{"formula": "Hf₂S₄Te₂V", "sg": "C2/m", "case": "two-dimensional structure, layer count 1", "xc": "rVV10", "theoretical E_g [eV]": 0.00}
{"formula": "AsOsZr(10-10) surface", "sg": "P-62m", "case": "t_film = 11.3 Å", "xc": "r2SCAN", "D(E) averaged from about 0.2 eV below to about 0.2 eV above E_F [states/eV per atom]": 0.499}
{"formula": "I₂SSb₂Se", "sg": "Pm", "case": "two-dimensional structure, layer count 2", "xc": "rVV10", "remark": "doubtful", "EA [eV]": 4.63}
{"formula": "Bi₂Ca₂O₇", "sg": "Imma", "case": "substitutional Zr impurity at the Bi site (site 1 of 2), 1 in every 8 substituted", "xc": "r2SCAN", "lattice parameter a [Å]": 7.637, "b [Å]": 10.65, "lattice constant c [Å]": 7.627, "mean distance between the dopant and its 6 nearest neighbours [Å]": 2.096, "relative change in volume per atom [%]": -0.214}